At the rev-vdW-DF2 level, an ordered monolayer of the phosphonic acid C12H24F3O3P (R-PO(OH)2 → RPO3H* + H*, R = 12,12,12-trifluorododecyl, H* on a surface anion) on bare (1̄11) surface of the monoclinic polymorph of ZrO₂ (2.25 molecules per nm², 1 per cell) (remark: this kind of calculation missed its lab check; protons moved, so the layer isn't quite the equation's product) shows a ML thickness (top atom of uncoated substrate to top atom of film, leaving out H) of 10.4 Å.